Calculations on a surface O atom (bonded to Ti, and to Mo of the adsorbate; 0.3 Å above the adsorbate-free surface's top heavy atom) beside the adsorbed product of the step O-H* + MoO2Cl2 → O-MoO2Cl* + HCl on OH-terminated anatase TiO2(001) (4.7 terminal OH nm⁻²) (coverage 0.78 per nm²) with HSE06 ΔSCF on r²SCAN+rVV10 geometries (remark: its lab check passed, but had no case like this; the real surface's full reconstruction is left out; the product may have lower forms) yield a core-level O 1s binding energy (from the vacuum level of the adsorbate-free surface, calibrated to one measured line) of 536.24 eV and a core-level O 1s binding-energy shift (relative to the substrate's own line) of 0.48 eV.
Calculations on the dissociation of RuFCl into RuCl and F in the gas phase with PBE0-D3(BJ)//ωB97X-D3(BJ) (remark: not checked against measurements) yield a bond dissociation energy at 0 K of 4.81 eV.
Calculations on oxygen vacancy in amorphous In–Ga–Zn–O (In:Ga:Zn = 4:1:1) (174-atom sample no. 2) with HISS + transition-state theory with r²SCAN prefactors (remark: a learned potential made the glass; not checked against measurements; corrected for the glass's own relaxation) yield a log10 of the defect's diffusivity in cm²/s (at 100 °C, Fermi level at the conduction band minimum, with trapping at charge 0) of -22.8, a log10 of the defect's diffusivity in cm²/s (at 200 °C, Fermi level at the conduction band minimum, with trapping at charge 0) of -18.2, a log10 of the defect's diffusivity in cm²/s (at 300 °C, Fermi level at the conduction band minimum, with trapping at charge 0) of -15.2 and a log10 of the defect's diffusivity in cm²/s (at 400 °C, Fermi level at the conduction band minimum, with trapping at charge 0) of -13.2.
Calculations on the gas-phase reaction V(NHMe)4 → V(NHMe)3 + NHMe with CCSD(T)//PBE0-D3(BJ) (remark: not checked against measurements) yield a bond dissociation enthalpy at 298 K of 328.4 kJ/mol.
With r2SCAN meta-GGA, we obtain for a-HfO2/a-InGa3Zn2O8 interface with a nearby oxygen vacancy (1.4 Å into the amorphous InGa3Zn2O8 from interface 1, at a site bonded to 2 Ga + 1 Hf) (remark: one site in one model; a metastable level in HSE06; the glass itself may hold the carrier; includes a wider rearrangement of the stack; not converged with the cell's size; the same calculation in HSE06 missed its lab check) a transition level above valence band of amorphous InGa3Zn2O8 (+1/0) of 1.42 eV.
Calculations on Mn_Ga in wurtzite gallium nitride (P6_3mc) (net spin 2 μB at charge +2 and 3 μB at charge +1) with DD-r²SCAN (remark: such values missed their lab check) yield a vertical emission energy if radiative (electron capture at charge +2) of 2.34 eV and a vertical photoionization energy (hole release from charge +2) of 1.35 eV.
Calculations on the gas-phase reaction TaF5(SMe2) → TaF5 + Me2S with a collision-limit estimate on CCSD(T)//PBE0-D3(BJ) (remark: not checked against measurements) yield a log10 of an upper bound on the high-pressure rate constant in s⁻¹ (200 °C) of 7.2, a log10 of an upper bound on the high-pressure rate constant in s⁻¹ (300 °C) of 9.0 and a log10 of an upper bound on the high-pressure rate constant in s⁻¹ (400 °C) of 10.3.
Calculations on the aqueous oxidation of the In-As bond of In(OH)2(H2O)-AsH2 (a cluster model of InAs) by H2O2 (3 further explicit waters, etchant at 1 mol/L, multistep oxidation) with DLPNO-CCSD(T)/CBS//B3LYP-D4 plus ωB97M-V/SMD solvation (remark: this method missed its lab check; B3LYP-D4 and ωB97M-V disagree, so the saddle may be misplaced; the metal has fewer neighbors than in many solids, so may react far more easily than its film; the metal may hold too few waters; ωB97M-V's barriers on metals are below measured ones) yield a Gibbs energy barrier at 25 °C (largest rise from the reactants or any minimum reached first) of 98.3 kJ/mol and a log10 of the Eyring rate per bond in s⁻¹ (25 °C, 1 mol/L of etchant) of -4.4.
With r²SCAN + a Boltzmann size-effect model, we obtain for orthorhombic scandium digermanide (ScGe2) (Cmcm) ((110) top surface, current along [001], single crystal with fully diffuse surfaces) (remark: not checked against measurements; its bulk resistivity comes from a calculation that missed its lab check) a square-wire resistivity at 295 K (5 nm wide) of 31.3 μΩ cm, a square-wire resistivity at 295 K (10 nm wide) of 21.9 μΩ cm and a square-wire resistivity at 295 K (20 nm wide) of 17.4 μΩ cm.
Calculations on the (Va_Hf + H_i) complex in hafnon (hafnium silicate) (charge 0, spin 1/2, about C1 symmetry, nucleus: Hf with 8 O at 2.11 to 2.27 Å, 4.17 Å from the atom with the most spin) with PBEsol on HSE06 geometries (remark: this charge is never the stable one; the isotropic part lacks core polarization) yield an isotropic ¹⁷⁷Hf hyperfine coupling a of -1.56 MHz and an axial ¹⁷⁷Hf hyperfine coupling b (A∥ = a + 2b) of 0.18 MHz.
With HSE06 on r²SCAN geometries, we obtain for InP:Be (F-43m, [Be] = 1.2×10²¹ cm⁻³, 6.25% of the In sublattice) (periodic array of neutral dopants, at the undoped r2SCAN+rVV10 lattice, no spin-orbit coupling) (remark: not checked against measurements) a shift of the valence band edge on doping (aligned at the host's cores) of 0.101 eV, a spectral weight kept by the valence band edge of 96 %, a share of the valence band edge on Be of 0.8 %, a shift of the conduction band edge on doping (aligned at the host's cores) of 0.087 eV, a spectral weight kept by the conduction band edge of 99 % and a share of the conduction band edge on Be of 1.5 %.
With scalar-relativistic PBE0, we obtain for an isolated neutral Hf–Pt atom pair (lowest electronic state found, relative to the separate atoms) (remark: not checked against measurements; lacks spin-orbit coupling, which matters here) an interaction energy (1.1 Å apart) of 170.4 eV, an interaction energy (1.2 Å apart) of 103.6 eV, an interaction energy (1.3 Å apart) of 62.49 eV, an interaction energy (1.4 Å apart) of 36.91 eV, an interaction energy (1.5 Å apart) of 20.60 eV and an interaction energy (1.6 Å apart) of 10.30 eV.
Calculations on an isolated neutral S–Cl atom pair (lowest electronic state found, relative to the separate atoms) with scalar-relativistic r²SCAN (remark: not checked against measurements) yield an interaction energy (0.45 Å apart) of 904.8 eV, an interaction energy (0.5 Å apart) of 674.1 eV, an interaction energy (0.6 Å apart) of 403.0 eV, an interaction energy (0.7 Å apart) of 260.6 eV, an interaction energy (0.8 Å apart) of 175.1 eV and an interaction energy (0.9 Å apart) of 117.1 eV.
With r²SCAN-D4//ωB97X-D3(BJ), we obtain for the gas-phase dissociative electron attachment e⁻ + MnO(OH)2 → Mn(OH)2⁻ + O (remark: not checked against measurements) a thermochemical threshold energy at 0 K of 3.27 eV.
With PBE0-D3(BJ)//ωB97X-D3(BJ), we obtain for the gas-phase dissociation Ru(OMe)2 → Ru(OMe) + OCH3 (remark: not checked against measurements) a bond dissociation energy at 0 K of 3.38 eV.
With DFT-LDA, we obtain for wurtzite AlN containing 16.7 at.% gadolinium relative to total cations (stress-free, one quasi-random Al40Gd8N48 cell, lowest unconstrained path found for polarization reversal in 48 formula units) (remark: not checked against measurements) a switching barrier of 64.6 meV per formula unit.
Calculations on an O atom (bonded to 3 Ga; 3.93 Å from the defect) at interstitial H (charge -1; as H on metal; nearest metals Ga at 1.7 Å, Ga at 1.8 Å, Ga at 2.6 Å, Ga at 3.2 Å and Ga at 3.4 Å) in am-Ga2O3 with LAK on r²SCAN geometries (remark: such values missed their lab check; a learned potential made the glass; usually not the lowest form at this charge) yield a quadrupole coupling C_Q of ¹⁷O of 5.47 MHz.
Calculations on an O vacancy in amorphous In-Ga-Zn oxide (In:Ga:Zn = 2:1:1) (mean over samples, Fermi level at the conduction band minimum, against ½O2) with DD-PBE0 (remark: a learned potential made the glass; not checked against measurements) yield a formation energy at the most stable site (charge +2) of 2.55 eV and a formation energy at the most stable site (charge 0) of 2.37 eV.
Calculations on an In atom (neighbours O at 2.04, 2.21, 2.21, 2.23 and 2.29 Å; H at 1.90 Å; nearest metal In at 3.02 Å; 1.9 Å from the defect) at an O vacancy holding one H (charge 0; as H on metal; the missing O was bonded to 3 In; nearest metals In at 1.9 Å, In at 2.1 Å, In at 2.5 Å, Zn at 2.6 Å and In at 3.6 Å) in In-Ga-Zn oxide (amorphous, 3:1:1 metal atomic ratio) with HSE06 on r²SCAN geometries (remark: a learned potential made the glass; this form is never the stable one in HSE06) yield a net s spin on the atom (in its PAW sphere) of 0.006 electrons, a net p spin on the atom (in its PAW sphere) of 0.008 electrons and a net d spin on the atom (in its PAW sphere) of 0.004 electrons.
With HSE06 + transition-state theory with a kT/h prefactor, we obtain for a near-interface Si dangling bond backed by three O, SiO2 on Si0.5Ge0.5(001) strained to Si (3.6 Å into the amorphous SiO2 from interface 2, total charge +1, reaction: Si-H + H on an anion → bare Si + H2) (remark: one path at one site in one model; this method missed its lab check) a log10 of the zero-point-corrected forward rate per second (at 125 °C) of 4.9, a log10 of the zero-point-corrected forward rate per second (at 400 °C) of 8.4, a log10 of the zero-point-corrected reverse rate per second (at 125 °C) of 8.5 and a log10 of the zero-point-corrected reverse rate per second (at 400 °C) of 10.5.
With r²SCAN + transition-state theory with r²SCAN vibrations, we obtain for Pt on Al's site paired with one Al vacancy in Pt2Al3 (P-3m1) (remark: this method missed its lab check on diffusion in compounds; its lowest form is 2 × Al vacancy plus Pt interstitial) a log10 of the defect's own diffusion coefficient in cm²/s at 300 °C (in the basal plane) of -12.2.
With rev-vdW-DF2, we obtain for c-[CCCH(O)CHCHCH]* → CCHCHCHCH(C)O* on Ru(10-15) a C-C distance in the transition state (breaking bond) of 2.00 Å, a magnitude of the transition state's imaginary frequency (rigid slab) of 335 cm-1, a net Bader charge on the adsorbate in the transition state of -1.48 e and a zero-point correction to the forward barrier of -0.06 eV.
Calculations on the etch step (*Ge)(*GeH)(*Si)Si(OH) + H2O(g) → (*GeH)(*Si)Si(OH)2 + *GeH (H2O breaking the Si-Ge back bond) on H-covered Si0.5Ge0.5(100) surface (2×1, 1 H on each dimer atom) (at the Si that starts bonded to O at 1.66, Si at 2.36, Ge at 2.40 and Ge at 2.47 Å, whose 2.40 Å bond breaks, 1.22 nm² cell) with r²SCAN+rVV10 (remark: one random arrangement of the alloy) yield a length of the new Si-O bond in the product of 1.65 Å and a length of the new Ge-H bond in the product of 1.54 Å.
Calculations on the transition state of the gas-phase protolysis RuF5 + N2H4 → Ru(NH2NH)F4 + HF (doublet path) with ωB97X-D3(BJ) yield a Ru-F distance (breaking bond) of 2.05 Å, a Ru-F Mayer bond order (breaking bond) of 0.52, a H-N distance (breaking bond) of 1.15 Å, a H-N Mayer bond order (breaking bond) of 0.63, a Ru-N distance (forming bond) of 2.01 Å and a Ru-N Mayer bond order (forming bond) of 1.35.
With LAK on r²SCAN geometries, we obtain for a Zn atom (neighbours O at 1.97, 1.98 and 2.17 Å; H at 1.53 Å; nearest metal Zn at 2.83 Å; 1.53 Å from the defect) at interstitial H (charge -1; as H on metal; nearest metals Zn at 1.5 Å, In at 2.0 Å, In at 3.3 Å, Zn at 3.6 Å and In at 3.7 Å) in In-Ga-Zn oxide (amorphous, 1:1:2 metal atomic ratio) (remark: such values missed their lab check; a learned potential made the glass; usually not the lowest form at this charge; includes a lasting rearrangement of the glass) a quadrupole coupling C_Q of ⁶⁷Zn of -35.4 MHz and a field-gradient asymmetry η of 0.83.
With r²SCAN ΔSCF on r²SCAN+rVV10 geometries, we obtain for an N atom (bonded to 2 C and Hf, and to Zr of the surface; one of 2 alike) of intact adsorbed Hf(NMe2)4 on pristine monoclinic ZrO2(-111) (coverage 0.75 per nm²) (remark: its lab check passed, but had no case like this) a core-level N 1s binding energy (from the vacuum level of the adsorbate-free surface, calibrated to one measured line) of 402.65 eV.
With transition-state theory on r²SCAN+rVV10, we obtain for the reaction O-H* + MoCp2H2 → O-MoH2(C5H5)* + CpH (MoCp2H2 = bis(cyclopentadienyl)dihydridomolybdenum) at a full inhibitor layer of bis(dimethylamino)dimethylsilane (bound by SiMe2(NMe2)2 + H* → SiC4H12N* + C2H7N; 1.8 per nm²), less one molecule per cell, on OH-terminated amorphous Al2O3 (7.2 OH nm⁻²) (1.11 nm² cell, gas at 10 Pa) (remark: not checked against measurements; one patch of a glass that a learned potential made; the slab has a lower form; with estimated vibrations) a Arrhenius activation energy of the reaction from the adsorbed state (250 °C) of 1.87 eV, a log10 of the prefactor of the reaction from the adsorbed state in s⁻¹ (250 °C) of 11.5, a log10 of the rate constant of the reaction from the adsorbed state in s⁻¹ (250 °C) of -6.5, a log10 of the reverse rate constant in s⁻¹ (250 °C) of 7.9 and a log10 of the reaction probability per collision (250 °C) of -13.9.
Calculations on the uptake of one C2H5NO2 molecule by [NbO(OH)3(H2O)2](aq) to produce [NbO(C2H4NO2)(OH)2(H2O)](aq) with loss of 2 H2O (ligand, in any protonation state: glycinate) with PBE0-D3(BJ)/SMD//B3LYP-D4 with no outer waters (remark: not checked against measurements, and ωB97M-V/SMD's mean absolute error on binding constants is 8.1 log units) yield a log10 of the equilibrium constant at 25 °C of 7.4.
With LAK + defect scattering theory, we obtain for Al_i in tetragonal Al3Os2 (I4/mmm) (remark: not checked against measurements; may not be converged with the cell's size; a host atom left its site as it relaxed; spin-orbit coupling would change it) a residual resistivity in the dilute limit (averaged over directions) of 40.8 μΩ cm per at.%.
With DD-RSH-CAM, we obtain for Ti_Ge in cristobalite-like germanium diselenide (I-42d) (remark: less sure for a partly filled d or f shell; a charge may not be stable; this method missed its lab check) a transition level above valence band (-1/-2) of 2.72 eV and a transition level below conduction band (-1/-2) of 0.15 eV.
With r2SCAN meta-GGA, we obtain for NiAl (CsCl prototype), Σ5 (310)[001] symmetric tilt grain boundary, interstitial C (one solute atom per 0.78 nm²) (remark: not checked against measurements) a segregation energy from an interstitial site in bulk NiAl (negative if bound) (most stable site) of -2.00 eV.
Calculations on the (F_O + Va_O) complex in monoclinic hafnium oxide (P2_1/c) (charge 0, spin 1/2, on the O site with 4 Hf at a mean 2.20 Å and the O site with 3 Hf at a mean 2.08 Å, about C1 symmetry, nucleus: Hf with 7 O at 2.04 to 2.26 Å, 5.75 Å from the atom with the most spin) with DD-PBE0 on HSE06 geometries (remark: hardly checked against measurements for such a metal; the orbital term is left out, and may be large; the isotropic part lacks core polarization) yield an isotropic ¹⁷⁷Hf hyperfine coupling a of 18.1 MHz and an axial ¹⁷⁷Hf hyperfine coupling b (A∥ = a + 2b) of -0.44 MHz.